DFT results

gas-phase protolysis Sc(acac)3 + HCl → Sc(acac)2Cl + Hacac, Hacac: acetylacetone (enol), acac: acetylacetonate
functional: ωB97X-D3(BJ)
entropy of activation at 298 K and 1 bar (singlet pathway, from separated reactants): -162.2 J/(mol K)
ZPE correction to the singlet barrier height measured from the isolated reactants: 5.0 kJ/mol

homogeneous gas-phase protolytic reaction between WBr₃F₂ and HF producing WBr₂F₃ and HBr
functional: ωB97X-D3(BJ)
entropy of activation at 298 K with respect to the free reactants (doublet channel, 1 bar standard state): -147.6 J/(mol K)
ΔZPE‡ (doublet, relative to separated reactants): -4.4 kJ/mol

homogeneous gas-phase protolytic reaction between MoHCl₃ and H₂ producing MoH₂Cl₂ and HCl
functional: ωB97X-D3(BJ)
activation entropy ΔS‡ at 298 K and 1 bar (triplet pathway, relative to isolated reactants): -108.5 J/(mol K)
zero-point energy contribution to the activation enthalpy relative to the separated reactants on the triplet pathway: 7.8 kJ/mol

the gas-phase insertion RhH(CO)4 + SiHCl → Rh(SiH2Cl)(CO)4
functional: ωB97X-D3(BJ)
entropy of activation at 298 K and 1 bar (singlet pathway, from separated reactants): -160.0 J/(mol K)
ZPE correction to the singlet barrier height measured from the isolated reactants: 1.6 kJ/mol

homogeneous gas-phase protolytic reaction between TiBr₄ and PH₃ producing Ti(PH₂)Br₃ and HBr
functional: ωB97X-D3(BJ)
entropy of activation at 298 K and 1 bar (singlet pathway, from separated reactants): -132.2 J/(mol K)
ZPE correction to the singlet barrier height measured from the isolated reactants: -3.5 kJ/mol

the gas-phase abstraction Sc(N(CH3)2)3 + OH → Sc(CH3NCH2)(N(CH3)2)2 + H2O
functional: ωB97X-D3(BJ)
entropy of activation at 298 K with respect to the free reactants (doublet channel, 1 bar standard state): -134.6 J/(mol K)
ΔZPE‡ (doublet, relative to separated reactants): -3.7 kJ/mol

the gas-phase protolysis Ta(CH3O)2(NH2)3 + NH3 → Ta(CH3O)(NH2)4 + CH3OH
functional: ωB97X-D3(BJ)
entropy of activation at 298 K and 1 bar (singlet pathway, from separated reactants): -174.1 J/(mol K)
ZPE correction to the singlet barrier height measured from the isolated reactants: 3.4 kJ/mol

the gas-phase protolysis Sn(CH3)3(OH) + H2O → Sn(CH3)2(OH)2 + CH4
functional: ωB97X-D3(BJ)
entropy of activation at 298 K and 1 bar (singlet pathway, from separated reactants): -164.6 J/(mol K)
ZPE correction to the singlet barrier height measured from the isolated reactants: -1.0 kJ/mol